Calculated properties

compound	symmetry	case	method	remark	result
MgAgAl4	No. 12	(001) biaxial strain, ε = +0.8%	mBEEF	-	density of states within about 0.2 eV of the Fermi level 0.345 states/eV per atom; energy relative to the unstrained cell 0.753 meV/atom; mean in-plane stress, positive in tension 0.689 GPa
ordered MgSe0.5Te0.5	No. 123	-	MS2	doubtful	hole mass (harmonic mean over directions) 0.378 m_e